Computed values

* AgAc$_{2}$PO$_{2}$ (P6$_{3}$/mmc): DFT-r2SCAN magnetic moment per atom 0.00 μ_B/atom
* NiHfSb (F$\bar{4}$3m): DFT-r2SCAN magnetic moment per atom 0.00 μ_B/atom
* Nb$_{2}$Cd$_{2}$O$_{7}$ (Ima2): DFT-PBEsol magnetic moment per atom 0.00 μ_B/atom
* TaIn$_{3}$O$_{7}$ (C222$_{1}$): DFT-HSE06 magnetic moment per atom 0.00 μ_B/atom
* TiBaTeO$_{6}$ (P$\bar{3}$1c): DFT-r2SCAN magnetic moment per atom 0.00 μ_B/atom
* Mg3CdSe4 (P-43m): r2SCAN+rVV10 magnetic moment per atom 0.00 μ_B/atom
* SrGeN$_{2}$ (P2$_{1}$/c): DFT-r2SCAN magnetic moment per atom 0.00 μ_B/atom
* Sn$_{3}$Ti$_{4}$CaO$_{12}$ (I4mm): DFT-r2SCAN magnetic moment per atom 0.00 μ_B/atom
* Pt$_{2}$Ni$_{2}$H (R$\bar{3}$m): DFT-r2SCAN (remark: the magnetic order is undecided) magnetic moment per atom 0.29 μ_B/atom
* GaMgIO$_{6}$ (P4$_{2}$nm): r2SCAN+rVV10 magnetic moment per atom 0.00 μ_B/atom
* Bi$_{2}$SiO$_{4}$S (Pca2$_{1}$): DFT-HSE06 magnetic moment per atom 0.00 μ_B/atom
* ScCuSrS$_{3}$ (Cmcm): DFT-HSE06 magnetic moment per atom 0.00 μ_B/atom
* Th$_{2}$CuN$_{3}$ (Immm): DFT-r2SCAN magnetic moment per atom 0.00 μ_B/atom
* CuYH$_{4}$ (P4/nbm): DFT-r2SCAN magnetic moment per atom 0.00 μ_B/atom
* ordered ZnBeSe$_{0.5}$S$_{1.5}$ (Pmn2$_{1}$): DFT-r2SCAN magnetic moment per atom 0.00 μ_B/atom
* Sn2Se3 (C2/m): r2SCAN+rVV10 magnetic moment per atom 0.00 μ_B/atom
* Hg$_{2}$Ag$_{3}$KGe$_{2}$S$_{8}$ (P$\bar{4}$): DFT-r2SCAN magnetic moment per atom 0.00 μ_B/atom
* MnMg$_{2}$GeO$_{6}$ (R$\bar{3}$): r2SCAN+U (remark: the magnetic order is undecided) magnetic moment per atom 0.30 μ_B/atom
* Sc$_{5}$AsSe$_{4}$ (Immm): DFT-r2SCAN magnetic moment per atom 0.00 μ_B/atom
* Cs$_{2}$Se$_{2}$ (Immm): r2SCAN+rVV10 magnetic moment per atom 0.00 μ_B/atom
* CdI2-type RhTe$_{2}$: r2SCAN+rVV10 magnetic moment per atom 0.00 μ_B/atom
* BeAlCrO4 (P4122): DFT-r2SCAN magnetic moment per atom 0.00 μ_B/atom
* Zn$_{3}$La$_{4}$O$_{9}$ (Cc): r2SCAN+U magnetic moment per atom 0.00 μ_B/atom
* GaScCu$_{2}$O$_{4}$ (C2/c): DFT-HSE06 magnetic moment per atom 0.00 μ_B/atom